Simulation summary

compound & case & theory & remark & result \\
\hline
freestanding rutile-type SnO₂ (P42/mnm) nanosheet with (100) faces and a thickness of 6 cation layers & bare surfaces & r²SCAN+rVV10 & not checked against measurements & average nearest-neighbour bond length in cation plane 1 counted inwards from the surface (mean of upper and lower faces) 2.046 Å; average nearest-neighbour bond length in cation plane 2 counted inwards from the surface (mean of upper and lower faces) 2.061 Å; average nearest-neighbour bond length in cation plane 3 counted inwards from the surface (mean of upper and lower faces) 2.062 Å \\
freestanding (100)-oriented monoclinic Hf₀.₅Zr₀.₅O₂ (P21/c) thin film with a thickness of 6 cation layers & layered Hf/Zr ordering, 4 adsorbed H₂O per face, 27 Å² surface cell & r²SCAN+rVV10 & not checked against measurements; some molecules are loosely bound and turn easily; sensitive to the arrangement of H & mean metal–ligand bond distance ⟨d⟩ in metal layer 1 numbered from the termination with the higher vacuum level 2.134 Å; mean metal–ligand bond distance ⟨d⟩ in metal layer 2 numbered from the termination with the higher vacuum level 2.136 Å; mean metal–ligand bond distance ⟨d⟩ in metal layer 3 numbered from the termination with the higher vacuum level 2.135 Å; mean metal–ligand bond distance ⟨d⟩ in metal layer 4 numbered from the termination with the higher vacuum level 2.135 Å; mean metal–ligand bond distance ⟨d⟩ in metal layer 5 numbered from the termination with the higher vacuum level 2.136 Å; mean metal–ligand bond distance ⟨d⟩ in metal layer 6 numbered from the termination with the higher vacuum level 2.134 Å \\
free-standing (001) slab of tetragonal (P42/nmc) HfO₂ with 6 cation layers & indexed with a = 3.6 Å, b = 3.6 Å, c = 5.2 Å, no adsorbates & r²SCAN+rVV10 & not checked against measurements & average nearest-neighbour bond length in cation plane 1 counted inwards from the surface (mean of upper and lower faces) 2.039 Å; average nearest-neighbour bond length in cation plane 2 counted inwards from the surface (mean of upper and lower faces) 2.101 Å; average nearest-neighbour bond length in cation plane 3 counted inwards from the surface (mean of upper and lower faces) 2.123 Å \\
β-Ga₂O₃(001) slab in vacuum (6 cation layers, bulk space group C2/m) & indexed on a 12.2 × 3.0 × 5.8 Å cell, 2×1 cell, with 1 × (O added as a peroxide) on each face per 37 Å² cell & r²SCAN+rVV10 & not checked against measurements & average nearest-neighbour bond length in cation plane 1 counted inwards from the surface (mean of upper and lower faces) 1.952 Å; average nearest-neighbour bond length in cation plane 2 counted inwards from the surface (mean of upper and lower faces) 1.931 Å; average nearest-neighbour bond length in cation plane 3 counted inwards from the surface (mean of upper and lower faces) 1.929 Å \\
freestanding ZnO thin film with (0001) orientation and 10 cation layers derived from the wurtzite structure (P63mc) & bare surfaces & r²SCAN+rVV10 & not checked against measurements; the relaxation didn't fully converge & layer-averaged bond length for cation layer 1 (layer 1 at the positive polar face) 1.923 Å; layer-averaged bond length for cation layer 2 (layer 1 at the positive polar face) 1.964 Å; layer-averaged bond length for cation layer 3 (layer 1 at the positive polar face) 1.959 Å; layer-averaged bond length for cation layer 4 (layer 1 at the positive polar face) 1.958 Å; layer-averaged bond length for cation layer 5 (layer 1 at the positive polar face) 1.960 Å; layer-averaged bond length for cation layer 6 (layer 1 at the positive polar face) 1.960 Å \\
a free-standing (001) film of 6 cation layers cut from polar orthorhombic (Pca21) ZrO2 & polar axis c, with 2 H2O taken up on each face and 1 × (H⁺ taken off on the positive face and H⁺ added on the negative face) per 27 Å² cell & r²SCAN+rVV10 & not checked against measurements & layer-averaged bond length for cation layer 1 (layer 1 at the positive polar face) 2.147 Å; layer-averaged bond length for cation layer 2 (layer 1 at the positive polar face) 2.150 Å; layer-averaged bond length for cation layer 3 (layer 1 at the positive polar face) 2.148 Å; layer-averaged bond length for cation layer 4 (layer 1 at the positive polar face) 2.147 Å; layer-averaged bond length for cation layer 5 (layer 1 at the positive polar face) 2.148 Å; layer-averaged bond length for cation layer 6 (layer 1 at the positive polar face) 2.146 Å \\
a free-standing (101) film of 6 cation layers cut from rutile (P42/mnm) TiO2 & 2×1 cell, with 5 H2O taken up on each face per 50 Å² cell & r²SCAN+rVV10 & not checked against measurements; some molecules are loosely bound and turn easily; sensitive to the arrangement of H & mean metal–ligand bond distance ⟨d⟩ in metal layer 1 numbered from the termination with the higher vacuum level 1.932 Å; mean metal–ligand bond distance ⟨d⟩ in metal layer 2 numbered from the termination with the higher vacuum level 1.951 Å; mean metal–ligand bond distance ⟨d⟩ in metal layer 3 numbered from the termination with the higher vacuum level 1.952 Å; mean metal–ligand bond distance ⟨d⟩ in metal layer 4 numbered from the termination with the higher vacuum level 1.953 Å; mean metal–ligand bond distance ⟨d⟩ in metal layer 5 numbered from the termination with the higher vacuum level 1.950 Å; mean metal–ligand bond distance ⟨d⟩ in metal layer 6 numbered from the termination with the higher vacuum level 1.934 Å \\
a free-standing (110) film of 16 cation layers cut from rock salt (Fm-3m) AlN & bare & r²SCAN+rVV10 & not checked against measurements & average nearest-neighbour bond length in cation plane 1 counted inwards from the surface (mean of upper and lower faces) 1.958 Å; average nearest-neighbour bond length in cation plane 2 counted inwards from the surface (mean of upper and lower faces) 1.995 Å; average nearest-neighbour bond length in cation plane 3 counted inwards from the surface (mean of upper and lower faces) 2.016 Å; average nearest-neighbour bond length in cation plane 4 counted inwards from the surface (mean of upper and lower faces) 2.013 Å; average nearest-neighbour bond length in cation plane 5 counted inwards from the surface (mean of upper and lower faces) 2.016 Å; average nearest-neighbour bond length in cation plane 6 counted inwards from the surface (mean of upper and lower faces) 2.015 Å \\